beta-silicon carbide, N substitutional on C, charge +1, no free-carrier scattering by r2SCAN + T-matrix and Boltzmann transport (remark: this method missed its lab check on dopants that give free carriers; the defect's scattering is probably a little low; the change in the bonds probably reaches beyond the atoms calculated) => defect concentration for a 10% reduction in lattice thermal conductivity at room temperature 2.8e+20 cm⁻³
pristine Ru(0001), reaction [C6H6N]* + Ru(C6H6)(chd) → [C6H6N]Ru(C6H6)* + chd (Ru(C6H6)(chd) = (benzene)(1,3-cyclohexadiene)ruthenium) at a full inhibitor layer of aniline (bound by aniline → C6H6N* + ½ H2; 1.9 per nm²), 1.57 nm² cell, gas at 10 Pa by transition-state theory on optB88-vdW//r2SCAN+rVV10 (remark: not checked against measurements; a spectator ligand has slipped on or left its metal; from a constrained structure, not a true saddle; the true top may be higher; with estimated vibrations) => log10(net TOF / s⁻¹) at 150 °C, without competing reactions -5.1, log10(net TOF / s⁻¹) at 250 °C, without competing reactions -4.4, log10(net TOF / s⁻¹) at 350 °C, without competing reactions -3.8
bare TiSi2 (C54) (001), tetrakis(tert-butoxo)hafnium adsorbed, 1.57 nm² cell by r2SCAN+rVV10 (remark: the slab has a lower form) => change in the cell's dipole moment on adsorption (positive if its positive end points outward) 0.62 e Å, adsorption-induced work function change -0.75 eV, zero-point energy correction to the adsorption energy 0.06 eV, harmonic ΔS of adsorption at 250 °C and 1 bar -320 J/(mol K)
amorphous WO3, OH coverage 4.1 nm⁻² (native WOx model), reaction O-H* + Hf(NEtMe)4 → O-Hf(NEtMe)3* + HNEtMe (Hf(NEtMe)4 = tetrakis(ethylmethylamido)hafnium), 1.46 nm² cell, gas at 10 Pa by transition-state theory on HSE06-D3(BJ)//r2SCAN+rVV10 (remark: r2SCAN+rVV10 missed its lab check on sticking probabilities; an upper limit; no saddle was found; one patch of a glass that a learned potential made) => log10(net TOF / s⁻¹) at 150 °C, without competing reactions 4.1, log10(net TOF / s⁻¹) at 250 °C, without competing reactions 4.1, log10(net TOF / s⁻¹) at 350 °C, without competing reactions 4.0, log10(net TOF / s⁻¹) at 450 °C, without competing reactions 4.0